Relaxed structures from a DFT study of these cases:
- HfCl4 adsorbed on a full inhibitor layer of benzotriazole (bound by benzotriazole + OH* → C6H4N3* + H2O; 4.2 per nm²) on amorphous HfO2 with 6.7 OH per nm²
- the reaction [C6H4N3]* + HfCl4 → Cl* + [C6H4N3]HfCl3* at a full inhibitor layer of benzotriazole (bound by benzotriazole + OH* → C6H4N3* + H2O; 4.2 per nm²) on amorphous HfO2 with 6.7 OH per nm²
- the reaction HfCl4 → HfCl3* + Cl* at a full inhibitor layer of benzotriazole (bound by benzotriazole + OH* → C6H4N3* + H2O; 4.2 per nm²) on amorphous HfO2 with 6.7 OH per nm²
- the reaction O-H* + HfCl4 → O-HfCl3* + HCl at a full inhibitor layer of benzotriazole (bound by benzotriazole + OH* → C6H4N3* + H2O; 4.2 per nm²) on amorphous HfO2 with 6.7 OH per nm²
- HfCl4 adsorbed on a full inhibitor layer of benzotriazole (bound by benzotriazole + OH* → C6H4N3* + H2O; 4.2 per nm²), less one molecule per cell, on amorphous HfO2 with 6.7 OH per nm²
- the reaction HfCl4 → HfCl3* + Cl* at a full inhibitor layer of benzotriazole (bound by benzotriazole + OH* → C6H4N3* + H2O; 4.2 per nm²), less one molecule per cell, on amorphous HfO2 with 6.7 OH per nm²
- the reaction O-H* + HfCl4 → O-HfCl3* + HCl at a full inhibitor layer of benzotriazole (bound by benzotriazole + OH* → C6H4N3* + H2O; 4.2 per nm²), less one molecule per cell, on amorphous HfO2 with 6.7 OH per nm²

They can include metastable forms and reference structures, such as a clean host or a free molecule. Learned potentials proposed many of the starting structures, and made any amorphous part.

A slab (C24Cl4H26Hf29N12O59), relaxed in r2SCAN+rVV10 with the first 49 atoms held:
154
Lattice="11.0452 0 0 -0.3012 10.8186 0 0 0 32.5" pbc="T T F"
H 3.936 6.808 6
O 4.147 7.473 6.655
H 0.503 1.544 7.021
H 2.618 3.776 7.005
O 1.034 0.885 7.479
O 1.971 3.436 7.627
H 6.892 8.544 7.691
O 1.544 9.102 7.869
O 9.528 8.735 8.066
Hf 3.057 7.979 8.209
H 4.377 10.627 8.22
O 2.018 6.307 8.3
O 4.565 9.685 8.312
O 6.901 8.257 8.61
Hf -0.088 9.996 8.559
O 10.165 4.413 8.75
Hf 2.333 1.742 8.914
O 4.261 1.958 8.916
Hf 1.026 4.792 8.981
H 6.879 6.044 8.958
O 9.872 0.572 9.287
O 6.962 5.309 9.578
O 7.571 2.533 9.751
Hf 8.725 8.243 9.782
O 1.72 0.124 9.932
Hf 5.617 9.168 10.042
O 1.548 3.061 10.13
Hf 8.717 4.309 10.109
O 3.958 7.954 10.117
Hf 5.618 2.347 10.356
O 9.403 6.454 10.389
O 10.53 9.066 10.431
O 5.564 0.263 10.567
Hf 8.797 1.012 10.78
O 7.66 9.826 10.836
O 0.983 5.385 10.872
O 5.046 4.194 10.951
O 6.887 7.56 10.973
O 9.74 2.813 11.216
Hf 6.206 5.764 11.69
O 1.466 8.172 11.661
Hf 0.733 10.249 11.7
Hf -0.152 6.857 11.828
Hf 0.517 3.438 11.92
O 7.726 4.499 11.956
O 4.279 2.079 12.061
O 6.846 1.814 12.203
Hf 3.387 7.977 12.179
O 5.192 9.052 12.168
O 9.945 0.193 12.262
O 1.015 1.462 12.347
O 4.166 6.14 12.36
O 2.816 10.194 12.558
Hf 5.18 0.335 12.664
O 10.317 5.064 12.654
Hf 4.051 3.956 12.796
O 9.354 8.102 12.794
Hf 7.365 8.7 12.754
O 2.096 4.036 13.173
O 6.731 6.879 13.425
Hf 7.451 3.211 13.562
O 5.813 4.395 13.597
O 6.678 10.453 13.552
O 0.404 9.901 13.69
Hf 10.753 1.052 13.974
O 0.382 6.944 13.976
O -0.001 3.12 14.094
O 2.967 8.136 14.246
O 8.852 1.792 14.289
O 4.37 0.348 14.595
Hf 2.261 10.105 14.608
O 3.852 2.997 14.712
O 8.308 4.764 14.713
Hf 10.376 5.144 14.668
Hf 10.122 8.585 14.759
O 7.839 8.64 14.947
O 6.514 1.963 14.96
O 1.609 1.125 15.096
Hf 1.864 3.189 15.13
Hf 7.86 0.257 15.174
Hf 7.519 6.552 15.219
O 9.532 10.521 15.332
O 1.196 5.095 15.539
O 9.485 6.798 15.648
Hf 1.928 7.024 15.611
O 0.825 8.719 15.846
Hf 4.843 1.776 15.981
O 3.683 6.005 16.05
N 10.157 3.785 16.597
N 3.261 9.794 16.64
O 6.523 0.296 16.779
N 0.16 2.96 16.77
O 6.317 6.202 16.849
H 6.698 3.633 16.901
O 5.738 3.504 16.962
O 3.236 3.131 17.071
H 5.944 10.331 17.262
N 3.818 0.088 17.357
N 9.136 3.498 17.372
H 6.267 7.001 17.439
N 2.902 8.772 17.367
Hf 4.466 5.084 17.458
C 10.832 2.068 17.715
H 1.403 0.638 17.847
H 2.723 2.868 17.847
N 1.595 6.316 17.833
C 9.527 2.426 18.122
C 0.447 0.954 18.24
N 2.406 5.4 18.433
N 0.422 6.402 18.376
C 2.848 9.208 18.654
C 3.271 10.562 18.652
N 5.623 7.752 18.827
C 8.878 1.714 19.14
C 10.844 0.262 19.236
N 5.021 6.646 19.197
H 6.785 10.324 19.25
C 1.652 4.843 19.421
C 0.399 5.498 19.394
H 7.886 1.998 19.476
C 9.567 0.654 19.695
H -0.032 10.206 19.67
C 3.627 0.485 19.837
C 2.411 8.591 19.835
H 4.021 1.492 19.856
Cl 5.199 3.73 19.854
H 2.078 7.566 19.86
C 5.796 8.513 19.935
C 6.367 9.782 20.088
H 9.46 5.669 20.227
H 2.75 3.153 20.274
C 1.871 3.783 20.317
C 10.414 5.159 20.273
H 9.119 0.081 20.496
N 4.786 6.619 20.524
C 5.256 7.802 21.024
C 2.408 9.357 20.977
C 2.873 10.688 20.981
C 0.835 3.449 21.174
C 10.655 4.136 21.169
C 6.373 10.307 21.359
H 7.084 0.477 21.531
H 3.187 0.416 21.914
H 0.977 2.623 21.86
H 9.878 3.832 21.86
Hf 4.346 4.827 21.882
H 2.063 8.918 21.905
C 5.275 8.346 22.315
C 5.835 9.597 22.454
Cl 2.635 6.11 22.837
Cl 3.911 2.742 22.903
Cl 6.268 5.266 23.093
H 4.853 7.829 23.164
H 5.854 10.059 23.433

A slab (C24H26Hf28N12O59), relaxed in r2SCAN+rVV10 with the first 49 atoms held:
149
Lattice="11.0452 0 0 -0.3012 10.8186 0 0 0 32.5" pbc="T T F"
H 3.936 6.808 6
O 4.147 7.473 6.655
H 0.503 1.544 7.021
H 2.618 3.776 7.005
O 1.034 0.885 7.479
O 1.971 3.436 7.627
H 6.892 8.544 7.691
O 1.544 9.102 7.869
O 9.528 8.735 8.066
Hf 3.057 7.979 8.209
H 4.377 10.627 8.22
O 2.018 6.307 8.3
O 4.565 9.685 8.312
O 6.901 8.257 8.61
Hf -0.088 9.996 8.559
O 10.165 4.413 8.75
Hf 2.333 1.742 8.914
O 4.261 1.958 8.916
Hf 1.026 4.792 8.981
H 6.879 6.044 8.958
O 9.872 0.572 9.287
O 6.962 5.309 9.578
O 7.571 2.533 9.751
Hf 8.725 8.243 9.782
O 1.72 0.124 9.932
Hf 5.617 9.168 10.042
O 1.548 3.061 10.13
Hf 8.717 4.309 10.109
O 3.958 7.954 10.117
Hf 5.618 2.347 10.356
O 9.403 6.454 10.389
O 10.53 9.066 10.431
O 5.564 0.263 10.567
Hf 8.797 1.012 10.78
O 7.66 9.826 10.836
O 0.983 5.385 10.872
O 5.046 4.194 10.951
O 6.887 7.56 10.973
O 9.74 2.813 11.216
Hf 6.206 5.764 11.69
O 1.466 8.172 11.661
Hf 0.733 10.249 11.7
Hf -0.152 6.857 11.828
Hf 0.517 3.438 11.92
O 7.726 4.499 11.956
O 4.279 2.079 12.061
O 6.846 1.814 12.203
Hf 3.387 7.977 12.179
O 5.192 9.052 12.168
O 9.94 0.184 12.262
O 1.008 1.46 12.344
O 4.16 6.136 12.357
O 2.809 10.199 12.557
Hf 5.158 0.325 12.667
O 10.322 5.063 12.657
Hf 4.051 3.962 12.798
O 9.364 8.094 12.806
Hf 7.367 8.711 12.751
O 2.095 4.029 13.186
O 6.722 6.891 13.419
Hf 7.448 3.201 13.56
O 5.813 4.398 13.598
O 6.666 10.454 13.552
O 0.399 9.89 13.692
Hf 10.748 1.046 13.969
O 0.394 6.924 13.981
O -0.01 3.113 14.087
O 2.971 8.153 14.239
O 8.85 1.78 14.285
O 4.362 0.307 14.613
Hf 2.234 10.087 14.643
O 3.863 3.025 14.738
O 8.304 4.769 14.693
Hf 10.354 5.12 14.673
Hf 10.128 8.578 14.766
O 6.505 1.959 14.947
O 7.857 8.657 14.933
O 1.601 1.123 15.089
Hf 1.849 3.176 15.135
Hf 7.873 0.237 15.174
Hf 7.51 6.557 15.203
O 9.549 10.513 15.338
Hf 1.919 6.981 15.548
O 1.152 5.059 15.578
O 9.48 6.793 15.65
O 3.688 5.985 15.849
O 0.875 8.704 15.851
Hf 4.848 1.756 15.966
N 10.102 3.7 16.579
O 6.555 0.306 16.763
N 0.109 2.884 16.778
O 6.281 6.119 16.76
N 3.111 9.959 16.767
O 3.171 3.138 17.043
H 6.682 3.47 17.097
O 5.721 3.335 17.178
N 9.036 3.347 17.262
Hf 4.427 4.998 17.255
N 3.885 0.225 17.403
N 3.118 8.88 17.492
H 6.163 10.493 17.482
C 10.736 1.928 17.644
H 6.632 6.392 17.676
H 2.669 2.907 17.838
N 1.683 6.39 17.804
H 1.334 0.525 17.877
C 9.393 2.234 17.963
C 0.324 0.791 18.162
N 0.498 6.37 18.329
N 2.533 5.488 18.368
C 3.607 9.244 18.714
C 3.911 10.624 18.655
C 8.658 1.431 18.846
C 10.326 10.815 19.009
H 7.632 1.672 19.099
N 5.337 5.681 19.218
C 1.801 4.827 19.309
C 0.507 5.388 19.275
N 6.435 6.444 19.254
C 9.292 0.317 19.356
H -0.275 9.909 19.407
C 4.778 0.481 19.743
H 5.032 1.535 19.689
H 3.554 7.459 19.95
C 3.815 8.508 19.888
H 9.52 5.31 20.017
H 8.453 10.483 20.035
C 2.097 3.742 20.145
C 10.515 4.885 20.067
H 3.097 3.333 20.218
N 4.9 5.301 20.404
C 6.736 6.583 20.559
H 8.508 7.837 20.642
C 1.058 3.241 20.905
C 10.809 3.803 20.87
C 4.702 10.554 20.882
C 4.367 9.183 20.957
C 7.761 7.29 21.205
C 5.762 5.857 21.29
H 1.24 2.387 21.547
H 10.029 3.36 21.478
H 5.443 0.212 21.75
H 4.556 8.649 21.88
C 7.77 7.246 22.581
C 5.789 5.82 22.693
H 8.542 7.776 23.125
H 5.043 5.271 23.252
C 6.797 6.522 23.314
H 6.856 6.526 24.396

A slab (C24Cl4H26Hf29N12O59), relaxed in r2SCAN+rVV10 with the first 49 atoms held:
154
Lattice="11.0452 0 0 -0.3012 10.8186 0 0 0 32.5" pbc="T T F"
H 3.936 6.808 6
O 4.147 7.473 6.655
H 0.503 1.544 7.021
H 2.618 3.776 7.005
O 1.034 0.885 7.479
O 1.971 3.436 7.627
H 6.892 8.544 7.691
O 1.544 9.102 7.869
O 9.528 8.735 8.066
Hf 3.057 7.979 8.209
H 4.377 10.627 8.22
O 2.018 6.307 8.3
O 4.565 9.685 8.312
O 6.901 8.257 8.61
Hf -0.088 9.996 8.559
O 10.165 4.413 8.75
Hf 2.333 1.742 8.914
O 4.261 1.958 8.916
Hf 1.026 4.792 8.981
H 6.879 6.044 8.958
O 9.872 0.572 9.287
O 6.962 5.309 9.578
O 7.571 2.533 9.751
Hf 8.725 8.243 9.782
O 1.72 0.124 9.932
Hf 5.617 9.168 10.042
O 1.548 3.061 10.13
Hf 8.717 4.309 10.109
O 3.958 7.954 10.117
Hf 5.618 2.347 10.356
O 9.403 6.454 10.389
O 10.53 9.066 10.431
O 5.564 0.263 10.567
Hf 8.797 1.012 10.78
O 7.66 9.826 10.836
O 0.983 5.385 10.872
O 5.046 4.194 10.951
O 6.887 7.56 10.973
O 9.74 2.813 11.216
Hf 6.206 5.764 11.69
O 1.466 8.172 11.661
Hf 0.733 10.249 11.7
Hf -0.152 6.857 11.828
Hf 0.517 3.438 11.92
O 7.726 4.499 11.956
O 4.279 2.079 12.061
O 6.846 1.814 12.203
Hf 3.387 7.977 12.179
O 5.192 9.052 12.168
O 9.929 0.172 12.263
O 1.007 1.454 12.34
O 4.154 6.13 12.363
O 10.302 5.059 12.633
O 2.815 10.179 12.577
Hf 5.17 0.321 12.669
Hf 4.045 3.959 12.795
O 9.386 8.095 12.773
Hf 7.372 8.701 12.759
O 2.084 4.006 13.169
O 6.742 6.885 13.457
Hf 7.445 3.225 13.567
O 5.797 4.384 13.59
O 6.642 10.443 13.595
O 0.406 9.882 13.685
Hf 10.718 1.035 13.954
O 0.418 6.912 13.96
O -0.058 3.105 14.053
O 8.823 1.778 14.304
O 2.99 8.111 14.267
O 4.35 0.317 14.622
Hf 10.337 5.128 14.633
O 8.274 4.803 14.718
Hf 10.136 8.61 14.743
Hf 2.243 10.061 14.661
O 3.81 3.078 14.813
O 7.951 8.69 14.858
O 6.488 1.993 14.952
O 1.562 1.083 15.07
Hf 1.777 3.117 15.085
Hf 7.874 0.241 15.209
Hf 7.549 6.646 15.303
O 9.563 10.545 15.337
O 1.161 5.037 15.544
Hf 1.884 6.975 15.55
O 9.528 6.799 15.576
O 0.892 8.705 15.834
Hf 4.85 1.759 15.957
O 3.612 5.964 16.151
N 10.111 3.822 16.583
N 0.01 2.893 16.715
Cl 5.788 8.031 16.794
N 3.109 9.967 16.825
O 6.631 0.476 16.85
O 2.817 2.884 17.085
O 5.385 3.416 17.267
H 6.301 3.722 17.288
O 7.427 5.871 17.316
N 3.86 0.291 17.381
N 9.202 3.775 17.532
Hf 3.749 4.711 17.508
H 8.09 5.128 17.482
H 6.273 10.692 17.603
H 2.276 2.435 17.749
N 2.9 9.023 17.693
C 10.741 2.177 17.823
H 1.143 0.55 17.942
N 1.42 6.562 17.863
Cl 9.113 8.724 17.912
C 0.308 1.061 18.412
C 9.565 2.752 18.359
N 1.813 5.346 18.372
C 3.905 0.068 18.719
N 0.778 7.276 18.726
Hf 7.297 7.444 18.73
C 3.191 9.549 18.915
N 4.858 5.583 19.152
C 8.986 2.246 19.528
C 10.777 0.583 19.57
H 4.57 1.928 19.637
C 1.313 5.294 19.637
C 4.233 0.908 19.791
N 5.466 6.543 19.817
H 8.085 2.681 19.944
N 4.277 4.677 19.917
C 0.703 6.54 19.873
Cl 6.642 9.4 19.991
H -0.147 10.523 20.041
C 9.615 1.17 20.121
Cl 8.425 6.012 20.234
C 3.102 9.01 20.205
H 1.719 3.301 20.416
H 2.796 7.986 20.37
C 1.314 4.288 20.609
H 9.186 0.732 21.013
C 4.112 0.366 21.052
C 5.267 6.26 21.137
C 0.199 6.875 21.133
C 4.51 5.066 21.197
H 10.802 7.846 21.313
C 3.402 9.847 21.257
C 0.771 4.617 21.834
H 4.358 0.974 21.916
C 0.257 5.902 22.107
H 6.264 7.828 22.246
C 5.685 6.917 22.3
H 3.338 9.469 22.27
C 4.152 4.486 22.42
H 3.573 3.574 22.459
H 0.74 3.866 22.616
H -0.139 6.108 23.094
C 5.314 6.342 23.494
C 4.564 5.143 23.555
H 5.606 6.818 24.422
H 4.307 4.739 24.527

A slab (C24Cl3H25Hf29N12O59), relaxed in r2SCAN+rVV10 with the first 49 atoms held:
152
Lattice="11.0452 0 0 -0.3012 10.8186 0 0 0 32.5" pbc="T T F"
H 3.936 6.808 6
O 4.147 7.473 6.655
H 0.503 1.544 7.021
H 2.618 3.776 7.005
O 1.034 0.885 7.479
O 1.971 3.436 7.627
H 6.892 8.544 7.691
O 1.544 9.102 7.869
O 9.528 8.735 8.066
Hf 3.057 7.979 8.209
H 4.377 10.627 8.22
O 2.018 6.307 8.3
O 4.565 9.685 8.312
O 6.901 8.257 8.61
Hf -0.088 9.996 8.559
O 10.165 4.413 8.75
Hf 2.333 1.742 8.914
O 4.261 1.958 8.916
Hf 1.026 4.792 8.981
H 6.879 6.044 8.958
O 9.872 0.572 9.287
O 6.962 5.309 9.578
O 7.571 2.533 9.751
Hf 8.725 8.243 9.782
O 1.72 0.124 9.932
Hf 5.617 9.168 10.042
O 1.548 3.061 10.13
Hf 8.717 4.309 10.109
O 3.958 7.954 10.117
Hf 5.618 2.347 10.356
O 9.403 6.454 10.389
O 10.53 9.066 10.431
O 5.564 0.263 10.567
Hf 8.797 1.012 10.78
O 7.66 9.826 10.836
O 0.983 5.385 10.872
O 5.046 4.194 10.951
O 6.887 7.56 10.973
O 9.74 2.813 11.216
Hf 6.206 5.764 11.69
O 1.466 8.172 11.661
Hf 0.733 10.249 11.7
Hf -0.152 6.857 11.828
Hf 0.517 3.438 11.92
O 7.726 4.499 11.956
O 4.279 2.079 12.061
O 6.846 1.814 12.203
Hf 3.387 7.977 12.179
O 5.192 9.052 12.168
O 9.906 0.17 12.265
O 0.967 1.437 12.347
O 4.168 6.14 12.349
O 10.299 5.06 12.621
O 2.821 10.225 12.578
Hf 5.109 0.323 12.745
Hf 7.388 8.748 12.652
Hf 4.046 3.964 12.831
O 9.328 8.128 12.897
O 2.082 4.039 13.164
O 6.742 6.998 13.416
Hf 7.423 3.173 13.568
O 5.83 4.458 13.625
O 0.42 9.877 13.711
O 6.673 10.308 13.702
O 0.44 6.893 13.928
Hf 10.699 1.005 13.977
O -0.046 3.077 14.047
O 3.02 8.153 14.222
O 8.82 1.766 14.415
O 3.797 2.893 14.64
Hf 10.308 5.094 14.638
O 4.346 0.204 14.731
O 8.302 4.652 14.698
O 6.374 1.889 14.794
Hf 10.303 8.512 14.823
Hf 2.23 10.053 14.763
O 1.498 1.093 15.094
Hf 1.821 3.142 15.126
Hf 7.383 6.4 15.186
O 9.33 10.279 15.204
Hf 7.755 0.309 15.294
Hf 2.032 6.82 15.428
O 9.358 6.807 15.439
O 1.1 5.01 15.51
O 3.702 5.679 15.55
O 0.994 8.59 15.831
Hf 4.791 1.798 16.021
O 7.198 8.377 15.976
N 10.045 3.778 16.52
N 0.028 2.96 16.799
O 6.51 0.608 16.894
O 6.394 6.015 16.862
O 3.171 3.198 16.971
O 5.703 3.429 17.049
H 6.668 3.564 17.074
N 2.619 10.315 17.067
Hf 4.507 5.143 17.212
N 8.979 3.562 17.26
N 3.73 0.499 17.485
Cl 4.275 7.829 17.547
H 6.462 0.128 17.745
N 1.771 6.355 17.651
C 10.639 2.162 17.806
H 2.729 2.969 17.801
Hf 6.766 7.882 17.85
C 9.314 2.553 18.106
N 0.556 6.345 18.096
N 2.095 9.652 18.059
H 1.225 0.833 18.259
N 2.604 5.53 18.332
C 0.223 1.136 18.508
Cl 9.047 7.979 18.497
C 3.711 0.472 18.842
C 8.592 1.938 19.139
C 0.538 5.479 19.146
C 2.579 10.209 19.197
C 1.843 4.956 19.301
N 5.516 5.375 19.306
H 7.581 2.246 19.381
Cl 6.248 9.692 19.39
C 10.55 0.532 19.514
N 6.362 6.392 19.549
H 4.946 2.132 19.551
C 9.232 0.933 19.831
C 4.319 1.284 19.806
H 9.536 5.467 19.845
C 10.532 5.065 19.973
H 10.698 10.538 20.071
C 2.138 4.006 20.286
N 5.459 4.503 20.279
H 3.142 3.63 20.429
C 2.361 9.872 20.538
H 8.708 0.419 20.626
C 6.875 6.167 20.787
H 1.743 9.022 20.803
C 10.826 4.117 20.93
C 4.075 0.952 21.121
C 1.084 3.595 21.079
C 6.307 4.956 21.241
H 8.219 7.813 21.223
C 2.97 10.666 21.485
H 10.037 3.756 21.578
C 7.788 6.885 21.571
H 1.264 2.843 21.839
H 4.521 1.554 21.904
C 6.654 4.409 22.483
H 2.834 10.445 22.536
H 6.223 3.477 22.826
C 8.117 6.334 22.79
C 7.564 5.113 23.241
H 8.826 6.849 23.427
H 7.865 4.73 24.208

A slab (C24H26Hf28N12O59), relaxed in r2SCAN+rVV10 with the first 49 atoms held:
149
Lattice="11.0452 0 0 -0.3012 10.8186 0 0 0 32.5" pbc="T T F"
H 3.936 6.808 6
O 4.147 7.473 6.655
H 0.503 1.544 7.021
H 2.618 3.776 7.005
O 1.034 0.885 7.479
O 1.971 3.436 7.627
H 6.892 8.544 7.691
O 1.544 9.102 7.869
O 9.528 8.735 8.066
Hf 3.057 7.979 8.209
H 4.377 10.627 8.22
O 2.018 6.307 8.3
O 4.565 9.685 8.312
O 6.901 8.257 8.61
Hf -0.088 9.996 8.559
O 10.165 4.413 8.75
Hf 2.333 1.742 8.914
O 4.261 1.958 8.916
Hf 1.026 4.792 8.981
H 6.879 6.044 8.958
O 9.872 0.572 9.287
O 6.962 5.309 9.578
O 7.571 2.533 9.751
Hf 8.725 8.243 9.782
O 1.72 0.124 9.932
Hf 5.617 9.168 10.042
O 1.548 3.061 10.13
Hf 8.717 4.309 10.109
O 3.958 7.954 10.117
Hf 5.618 2.347 10.356
O 9.403 6.454 10.389
O 10.53 9.066 10.431
O 5.564 0.263 10.567
Hf 8.797 1.012 10.78
O 7.66 9.826 10.836
O 0.983 5.385 10.872
O 5.046 4.194 10.951
O 6.887 7.56 10.973
O 9.74 2.813 11.216
Hf 6.206 5.764 11.69
O 1.466 8.172 11.661
Hf 0.733 10.249 11.7
Hf -0.152 6.857 11.828
Hf 0.517 3.438 11.92
O 7.726 4.499 11.956
O 4.279 2.079 12.061
O 6.846 1.814 12.203
Hf 3.387 7.977 12.179
O 5.192 9.052 12.168
O 9.936 0.188 12.265
O 1.007 1.46 12.347
O 4.161 6.136 12.36
O 2.807 10.195 12.554
Hf 5.164 0.328 12.67
O 10.322 5.064 12.654
Hf 4.048 3.959 12.796
O 9.361 8.093 12.806
Hf 7.368 8.709 12.752
O 2.093 4.029 13.18
O 6.718 6.89 13.424
Hf 7.448 3.203 13.56
O 5.812 4.396 13.599
O 6.671 10.452 13.55
O 0.396 9.891 13.691
Hf 10.745 1.048 13.973
O 0.391 6.931 13.986
O -0.01 3.118 14.093
O 2.979 8.147 14.248
O 8.849 1.786 14.299
O 4.36 0.307 14.607
Hf 2.235 10.086 14.633
O 3.847 3.015 14.723
O 8.315 4.777 14.684
Hf 10.375 5.138 14.668
Hf 10.133 8.577 14.767
O 6.495 1.947 14.926
O 7.851 8.651 14.938
O 1.594 1.12 15.094
Hf 1.848 3.173 15.135
Hf 7.868 0.24 15.175
Hf 7.515 6.555 15.203
O 9.543 10.512 15.336
O 1.191 5.074 15.564
Hf 1.952 6.993 15.596
O 9.474 6.793 15.653
O 0.872 8.705 15.851
Hf 4.839 1.764 15.962
O 3.732 6.052 16.015
N 10.114 3.757 16.588
N 3.104 9.957 16.748
O 6.556 0.327 16.771
N 0.095 2.909 16.781
O 6.382 6.056 16.859
H 6.683 3.499 16.978
O 3.173 3.13 17.051
O 5.728 3.365 17.092
N 9.044 3.447 17.284
N 3.87 0.221 17.39
Hf 4.405 4.981 17.408
N 3.07 8.883 17.48
H 6.17 10.547 17.517
H 6.957 5.914 17.625
C 10.697 1.972 17.658
H 2.683 2.869 17.844
N 1.618 6.39 17.831
H 1.245 0.509 17.875
C 9.368 2.327 17.989
C 0.249 0.814 18.174
N 0.423 6.427 18.337
N 2.417 5.453 18.404
C 3.517 9.25 18.716
C 3.842 10.627 18.658
C 8.614 1.558 18.886
C 10.533 0.052 19.032
H 7.604 1.842 19.158
C 1.642 4.826 19.338
C 0.376 5.451 19.286
N 5.267 5.636 19.31
C 9.216 0.424 19.393
H 10.647 9.95 19.429
H 6.815 8.063 19.558
H 4.916 1.547 19.729
N 4.899 4.4 19.711
C 4.656 0.494 19.767
C 3.652 8.526 19.908
H 9.384 5.495 20.013
H 3.38 7.48 19.961
C 10.352 5.013 20.072
H 8.364 10.616 20.087
C 1.867 3.735 20.191
C 6.189 6.083 20.202
H 2.833 3.253 20.268
C 6.925 7.27 20.289
N 5.499 4.017 20.799
C 0.795 3.303 20.948
C 10.579 3.931 20.895
C 4.501 10.578 20.926
C 4.146 9.211 20.998
C 6.322 5.052 21.161
C 7.784 7.386 21.363
H 9.77 3.542 21.502
H 8.383 8.283 21.47
H 0.927 2.448 21.6
H 5.19 0.249 21.812
H 4.273 8.689 21.938
C 7.195 5.19 22.244
C 7.916 6.364 22.327
H 7.296 4.404 22.982
H 8.611 6.507 23.145

A slab (C24Cl4H26Hf29N12O59), relaxed in r2SCAN+rVV10 with the first 49 atoms held:
154
Lattice="11.0452 0 0 -0.3012 10.8186 0 0 0 32.5" pbc="T T F"
H 3.936 6.808 6
O 4.147 7.473 6.655
H 0.503 1.544 7.021
H 2.618 3.776 7.005
O 1.034 0.885 7.479
O 1.971 3.436 7.627
H 6.892 8.544 7.691
O 1.544 9.102 7.869
O 9.528 8.735 8.066
Hf 3.057 7.979 8.209
H 4.377 10.627 8.22
O 2.018 6.307 8.3
O 4.565 9.685 8.312
O 6.901 8.257 8.61
Hf -0.088 9.996 8.559
O 10.165 4.413 8.75
Hf 2.333 1.742 8.914
O 4.261 1.958 8.916
Hf 1.026 4.792 8.981
H 6.879 6.044 8.958
O 9.872 0.572 9.287
O 6.962 5.309 9.578
O 7.571 2.533 9.751
Hf 8.725 8.243 9.782
O 1.72 0.124 9.932
Hf 5.617 9.168 10.042
O 1.548 3.061 10.13
Hf 8.717 4.309 10.109
O 3.958 7.954 10.117
Hf 5.618 2.347 10.356
O 9.403 6.454 10.389
O 10.53 9.066 10.431
O 5.564 0.263 10.567
Hf 8.797 1.012 10.78
O 7.66 9.826 10.836
O 0.983 5.385 10.872
O 5.046 4.194 10.951
O 6.887 7.56 10.973
O 9.74 2.813 11.216
Hf 6.206 5.764 11.69
O 1.466 8.172 11.661
Hf 0.733 10.249 11.7
Hf -0.152 6.857 11.828
Hf 0.517 3.438 11.92
O 7.726 4.499 11.956
O 4.279 2.079 12.061
O 6.846 1.814 12.203
Hf 3.387 7.977 12.179
O 5.192 9.052 12.168
O 10.01 0.171 12.221
O 1.026 1.485 12.366
O 4.139 6.148 12.366
O 2.811 10.203 12.557
Hf 5.229 0.337 12.665
O 10.339 5.049 12.65
Hf 4.055 3.956 12.784
O 9.369 8.104 12.759
Hf 7.328 8.715 12.783
O 2.086 4.054 13.199
O 6.72 6.866 13.434
Hf 7.463 3.201 13.552
O 5.804 4.396 13.574
O 6.671 10.463 13.592
O 0.451 9.862 13.743
Hf 10.74 1.045 13.971
O 0.42 6.932 13.966
O 8.85 1.773 14.195
O -0.015 3.106 14.21
O 2.912 8.216 14.304
O 4.316 0.397 14.555
O 8.293 4.753 14.643
Hf 2.29 10.195 14.605
O 3.879 3.022 14.703
Hf 10.334 5.091 14.685
Hf 10.023 8.564 14.692
O 7.881 8.589 14.87
O 6.536 2.017 14.985
O 1.601 1.182 15.075
Hf 1.901 3.21 15.104
Hf 7.513 6.516 15.238
Hf 7.885 0.313 15.307
O 9.55 10.484 15.253
O 9.497 6.777 15.544
Hf 1.875 6.918 15.472
O 1.112 5.034 15.623
O 3.597 5.903 15.766
Hf 4.881 1.781 15.952
O 0.705 8.568 16.128
O 5.814 10.665 16.342
O 6.114 6.284 16.704
N 9.858 4.334 16.824
O 3.1 3.217 17.015
N 2.826 10.254 17.019
O 5.65 3.417 17.189
H 6.621 3.506 17.194
Hf 4.413 5.09 17.255
H 6.016 10.497 17.269
N 8.727 4.705 17.425
N 3.892 0.406 17.461
Cl 8.282 1.294 17.54
N 10.681 3.628 17.584
H 6.37 6.782 17.567
H 2.544 2.972 17.769
N 1.824 6.559 17.789
Cl 0.532 0.657 17.858
Cl 8.952 8.626 17.864
N 2.555 9.375 17.992
Hf 0.217 9.145 18.068
N 2.502 5.583 18.375
N 0.811 6.966 18.535
C 8.811 4.19 18.677
C 4.214 0.149 18.757
C 10.038 3.49 18.776
N 5.129 6.151 19.124
N 6.087 7.087 19.077
C 3.26 9.771 19.094
H 5.627 1.701 19.362
C 5.081 0.807 19.642
C 1.89 5.313 19.561
C 7.885 4.186 19.729
H 6.944 4.707 19.654
C 0.794 6.193 19.658
C 10.343 2.746 19.923
H 0.212 2.176 20.002
N 4.815 5.758 20.346
H 7.981 8.848 20.333
C 3.436 9.178 20.349
C 6.425 7.324 20.362
H 3.037 3.731 20.515
Cl 0.18 9.352 20.47
C 2.187 4.397 20.578
H 2.942 8.253 20.616
C 8.202 3.449 20.85
C -0.068 6.172 20.761
H 10.111 6.816 20.815
C 5.252 0.206 20.87
C 9.413 2.729 20.939
C 7.366 8.194 20.937
C 5.614 6.481 21.165
C 4.289 9.824 21.216
H 5.936 0.65 21.582
H 7.502 3.417 21.678
C 1.359 4.415 21.674
H 9.614 2.146 21.83
C 0.245 5.283 21.76
H 4.484 9.385 22.187
C 7.469 8.169 22.309
H 1.543 3.723 22.486
H 10.649 5.221 22.63
C 5.726 6.479 22.564
H 8.191 8.816 22.793
C 6.661 7.325 23.113
H 5.103 5.836 23.173
H 6.788 7.355 24.188
